DFT results

harmonic transition-state theory on rev-vdW-DF2 run on reaction Ti(NH3)CpCl3* → Ti(HCl)(NH2)CpCl2* on N/Ti-terminated TiN(100) (remark: this method missed its lab check on barriers; probably too high; only an estimate, as no saddle converged) finished: log10 of the forward rate constant in s⁻¹ (200 °C) = -14.5, log10 of the forward rate constant in s⁻¹ (300 °C) = -9.2, log10 of the forward rate constant in s⁻¹ (400 °C) = -5.5, log10 of the backward rate constant in s⁻¹ (300 °C) = -0.4
harmonic transition-state theory on r2SCAN+rVV10//rev-vdW-DF2 run on the reaction RuCl2(CO)2* → RuCl(CO)2* + Cl* on Ru(0001) (remark: the same calculation in rev-vdW-DF2 missed its lab check on barriers) finished: log10 of the forward rate constant in s⁻¹ (200 °C) = 11.7, log10 of the forward rate constant in s⁻¹ (300 °C) = 11.9, log10 of the forward rate constant in s⁻¹ (400 °C) = 12.0, log10 of the backward rate constant in s⁻¹ (300 °C, per site at unit coverages) = 11.7
harmonic transition-state theory on RPBE//rev-vdW-DF2 run on dissociation step *CCC → *C2 + *C on the Si-terminated (111) facet of NiSi2 (remark: the surface itself rearranges) finished: log10 of the forward rate constant in s⁻¹ (200 °C) = -7.1, log10 of the forward rate constant in s⁻¹ (300 °C) = -3.6, log10 of the forward rate constant in s⁻¹ (400 °C) = -1.2, log10 of the backward rate constant in s⁻¹ (300 °C, per site at unit coverages) = 4.1
harmonic transition-state theory on RPBE//rev-vdW-DF2 run on the reaction NH3* + I* → NH2* + HI* on Co/Si-terminated CoSi(100) finished: log10 of the forward rate constant in s⁻¹ (200 °C, per site at unit coverages) = -1.7, log10 of the forward rate constant in s⁻¹ (300 °C, per site at unit coverages) = 0.8, log10 of the forward rate constant in s⁻¹ (400 °C, per site at unit coverages) = 2.5, log10 of the backward rate constant in s⁻¹ (300 °C, per site at unit coverages) = 9.7
harmonic transition-state theory on r2SCAN+rVV10//rev-vdW-DF2 run on dissociation of adsorbed NH3 into adsorbed NH2 and H on Mo/Si-terminated tetragonal MoSi2(110) (remark: the same calculation in rev-vdW-DF2 missed its lab check on barriers) finished: log10 of the forward rate constant in s⁻¹ (200 °C) = -3.1, log10 of the forward rate constant in s⁻¹ (300 °C) = -0.3, log10 of the forward rate constant in s⁻¹ (400 °C) = 1.6, log10 of the backward rate constant in s⁻¹ (300 °C, per site at unit coverages) = 0.1, log10 of the reaction probability per collision from the gas (300 °C) = -5.5
harmonic transition-state theory on optB88-vdW//rev-vdW-DF2 run on COH(ads) → CO(ads) + H(ads) on Al-terminated Al3Ta(110) (remark: the same calculation in rev-vdW-DF2 missed its lab check on barriers) finished: log10 of the forward rate constant in s⁻¹ (200 °C) = 6.0, log10 of the forward rate constant in s⁻¹ (300 °C) = 7.3, log10 of the forward rate constant in s⁻¹ (400 °C) = 8.2
harmonic transition-state theory on RPBE//rev-vdW-DF2 run on the reaction SiBrCl2* → SiCl2* + Br* on Si-terminated TaSi2(10-12) finished: log10 of the forward rate constant in s⁻¹ (200 °C) = 10.8, log10 of the forward rate constant in s⁻¹ (300 °C) = 11.1, log10 of the forward rate constant in s⁻¹ (400 °C) = 11.3, log10 of the backward rate constant in s⁻¹ (300 °C, per site at unit coverages) = 8.2
harmonic transition-state theory on r2SCAN+rVV10//rev-vdW-DF2 run on reaction Ti(C6H6)2* → Ti(C6H6)* + C6H6* on Si-terminated C54-TiSi2(111) precovered with 17.6 Si per nm², A = 1.82 nm² (remark: the same calculation in rev-vdW-DF2 missed its lab check on clean surfaces' barriers; the layer is metastable; DFT didn't follow the whole path) finished: log10 of the forward rate constant in s⁻¹ (200 °C) = 6.1, log10 of the forward rate constant in s⁻¹ (300 °C) = 7.5, log10 of the forward rate constant in s⁻¹ (400 °C) = 8.5, log10 of the reaction probability per collision from the gas (300 °C) = 0.0
harmonic transition-state theory on rev-vdW-DF2 run on surface reaction CHCHCH_ads → C2H2_ads + CH_ads over Cu(111) (remark: this method missed its lab check on barriers) finished: log10 of the forward rate constant in s⁻¹ (200 °C) = -3.8, log10 of the forward rate constant in s⁻¹ (300 °C) = -0.8, log10 of the forward rate constant in s⁻¹ (400 °C) = 1.2, log10 of the backward rate constant in s⁻¹ (300 °C, per site at unit coverages) = 7.0
harmonic transition-state theory on rev-vdW-DF2 run on reaction OH* → H* + O* on Si-terminated ZrSi2(021) (axes c < a < b) (remark: this method missed its lab check on barriers) finished: log10 of the forward rate constant in s⁻¹ (200 °C) = 3.6, log10 of the forward rate constant in s⁻¹ (300 °C) = 5.2, log10 of the forward rate constant in s⁻¹ (400 °C) = 6.4, log10 of the backward rate constant in s⁻¹ (300 °C, per site at unit coverages) = -0.8
harmonic transition-state theory on optB88-vdW//rev-vdW-DF2 run on breakdown of CH2C already adsorbed on molybdenum (110) into CH2* and adsorbed C (remark: the same calculation in rev-vdW-DF2 missed its lab check on barriers) finished: log10 of the forward rate constant in s⁻¹ (200 °C) = 0.8, log10 of the forward rate constant in s⁻¹ (300 °C) = 2.9, log10 of the forward rate constant in s⁻¹ (400 °C) = 4.5, log10 of the backward rate constant in s⁻¹ (300 °C, per site at unit coverages) = 0.6
harmonic transition-state theory on rev-vdW-DF2 run on reaction Rh(EtCp)(cod)* → Rh(cyclo[CCH2CH2CHCHCH2CH2CH])(EtCp)* + H* on Rh(211), cod: 1,5-cyclooctadiene (remark: this method missed its lab check on barriers) finished: log10 of the forward rate constant in s⁻¹ (200 °C) = 8.9, log10 of the forward rate constant in s⁻¹ (300 °C) = 9.6, log10 of the forward rate constant in s⁻¹ (400 °C) = 10.1, log10 of the backward rate constant in s⁻¹ (300 °C, per site at unit coverages) = 4.3, log10 of the reaction probability per collision from the gas (300 °C) = 0.0
harmonic transition-state theory on optB88-vdW//rev-vdW-DF2 run on reaction TiCpCl2* → TiCpCl* + Cl* on Al-terminated Al3Ti(110) (remark: the same calculation in rev-vdW-DF2 missed its lab check on barriers) finished: log10 of the forward rate constant in s⁻¹ (200 °C) = 9.7, log10 of the forward rate constant in s⁻¹ (300 °C) = 10.3, log10 of the forward rate constant in s⁻¹ (400 °C) = 10.7, log10 of the backward rate constant in s⁻¹ (300 °C, per site at unit coverages) = 11.7
harmonic transition-state theory on optB88-vdW//rev-vdW-DF2 run on reaction Al(CH3CH(CH2)CH3)3* → Al(CH3CH(CH2)CH3)2* + CH3CH(CH2)CH3* on Al-terminated θ-CuAl2(001) precovered with 1.6 acac per nm², 1.83 nm² cell, acac: acetylacetonate (remark: the same calculation in rev-vdW-DF2 missed its lab check on clean surfaces' barriers; only an estimate, as no saddle converged; may be too fast, as any rise to the separated fragments isn't counted) finished: log10 of the forward rate constant in s⁻¹ (200 °C) = 9.1, log10 of the forward rate constant in s⁻¹ (300 °C) = 9.7, log10 of the forward rate constant in s⁻¹ (400 °C) = 10.2, log10 of the reaction probability per collision from the gas (300 °C, if the layer doesn't block it) = -0.7
harmonic transition-state theory on optB88-vdW//rev-vdW-DF2 run on H elimination from cyclo[C(CH3)(SiH3)CHCHCHCH]* to give cyclo[C(CH3)(SiH2)CHCHCHCH]* + H* on the Si-terminated (011) face of PtSi (b < a < c) (remark: the same calculation in rev-vdW-DF2 missed its lab check on barriers; the barrier may be too low, as DFT didn't follow the whole path) finished: log10 of the forward rate constant in s⁻¹ (200 °C) = 8.4, log10 of the forward rate constant in s⁻¹ (300 °C) = 9.0, log10 of the forward rate constant in s⁻¹ (400 °C) = 9.4, log10 of the backward rate constant in s⁻¹ (300 °C, per site at unit coverages) = -0.5, log10 of the reaction probability per collision from the gas (300 °C) = 0.0
harmonic transition-state theory on optB88-vdW//rev-vdW-DF2 run on H transfer from HCOOH* to Me-amd* to form HMe-amd* and HCOO* on Ni(111), HMe-amd: N,N'-dimethylacetamidine, Me-amd: N,N'-dimethylacetamidinate (remark: the same calculation in rev-vdW-DF2 missed its lab check on barriers) finished: log10 of the forward rate constant in s⁻¹ (200 °C, per site at unit coverages) = 8.2, log10 of the forward rate constant in s⁻¹ (300 °C, per site at unit coverages) = 8.8, log10 of the forward rate constant in s⁻¹ (400 °C, per site at unit coverages) = 9.2, log10 of the backward rate constant in s⁻¹ (300 °C, per site at unit coverages) = 7.2
harmonic transition-state theory on RPBE//rev-vdW-DF2 run on CHNH* → CH* + NH* on Si-terminated IrSi(011) (b < a < c) finished: log10 of the forward rate constant in s⁻¹ (200 °C) = -5.5, log10 of the forward rate constant in s⁻¹ (300 °C) = -2.3, log10 of the forward rate constant in s⁻¹ (400 °C) = 0.0, log10 of the backward rate constant in s⁻¹ (300 °C, per site at unit coverages) = 11.3
harmonic transition-state theory on r2SCAN+rVV10//rev-vdW-DF2 run on reaction Al(EtCp)Cl2* → AlCl2* + (EtCp)* on Al-terminated RuAl(100) (remark: the same calculation in rev-vdW-DF2 missed its lab check on barriers) finished: log10 of the forward rate constant in s⁻¹ (200 °C) = 3.0, log10 of the forward rate constant in s⁻¹ (300 °C) = 4.9, log10 of the forward rate constant in s⁻¹ (400 °C) = 6.2, log10 of the backward rate constant in s⁻¹ (300 °C, per site at unit coverages) = 6.8, log10 of the reaction probability per collision from the gas (300 °C) = 0.0
harmonic transition-state theory on r2SCAN+rVV10//rev-vdW-DF2 run on the reaction SiH2SiH2* → 2 SiH2* on Ni/Si-terminated NiSi(111) (remark: the same calculation in rev-vdW-DF2 missed its lab check on barriers) finished: log10 of the forward rate constant in s⁻¹ (200 °C) = 9.5, log10 of the forward rate constant in s⁻¹ (300 °C) = 10.1, log10 of the forward rate constant in s⁻¹ (400 °C) = 10.4, log10 of the backward rate constant in s⁻¹ (300 °C, per site at unit coverages) = 9.8
harmonic transition-state theory on r2SCAN+rVV10//rev-vdW-DF2 run on CHCCHCHC* → CCHCHC* + CH* step on the Al-terminated (110) facet of γ-TiAl (remark: the same calculation in rev-vdW-DF2 missed its lab check on barriers; the slab's lower magnetic state isn't used) finished: log10 of the forward rate constant in s⁻¹ (200 °C) = 8.0, log10 of the forward rate constant in s⁻¹ (300 °C) = 9.0, log10 of the forward rate constant in s⁻¹ (400 °C) = 9.7, log10 of the backward rate constant in s⁻¹ (300 °C, per site at unit coverages) = 3.3
harmonic transition-state theory on RPBE//rev-vdW-DF2 run on SiHF2* → SiHF* + F* on Ru/Si-terminated RuSi(110) with the CsCl structure finished: log10 of the forward rate constant in s⁻¹ (200 °C) = -0.1, log10 of the forward rate constant in s⁻¹ (300 °C) = 2.2, log10 of the forward rate constant in s⁻¹ (400 °C) = 3.9, log10 of the backward rate constant in s⁻¹ (300 °C, per site at unit coverages) = 9.7
harmonic transition-state theory on RPBE//rev-vdW-DF2 run on HI* ⟶ H* + I* at the Si-terminated RhSi(011) surface (MnP structure, lattice constants b < a < c) (remark: the saddle is mainly another motion than the bond's breaking) finished: log10 of the forward rate constant in s⁻¹ (200 °C) = 13.0, log10 of the forward rate constant in s⁻¹ (300 °C) = 13.0, log10 of the forward rate constant in s⁻¹ (400 °C) = 13.0, log10 of the backward rate constant in s⁻¹ (300 °C, per site at unit coverages) = 3.7, log10 of the reaction probability per collision from the gas (300 °C) = -2.7
harmonic transition-state theory on optB88-vdW//rev-vdW-DF2 run on surface reaction CHCHCCHCHC_ads → CHCCHCHC_ads + CH_ads over Co(0001) (remark: the same calculation in rev-vdW-DF2 missed its lab check on barriers) finished: log10 of the forward rate constant in s⁻¹ (200 °C) = 3.7, log10 of the forward rate constant in s⁻¹ (300 °C) = 5.4, log10 of the forward rate constant in s⁻¹ (400 °C) = 6.6, log10 of the backward rate constant in s⁻¹ (300 °C, per site at unit coverages) = 2.5
harmonic transition-state theory on RPBE//rev-vdW-DF2 run on the reaction O2* → 2 O* on Si-terminated Mo3Si(110) (remark: it probably has a faster way to split) finished: log10 of the forward rate constant in s⁻¹ (200 °C) = 13.0, log10 of the forward rate constant in s⁻¹ (300 °C) = 13.0, log10 of the forward rate constant in s⁻¹ (400 °C) = 13.1, log10 of the reaction probability per collision from the gas (300 °C) = 0.0